* P impurity in a Σ3 [1-10](112) symmetric tilt boundary of FCC Cu, substituting for Cu, 3.19 solute atoms per nm²: DFT (r2SCAN) shortest P-Cu contact 2.37 Å, q_Bader(P solute) -0.59 e, change in grain boundary normal expansion with respect to the clean boundary 0.11 Å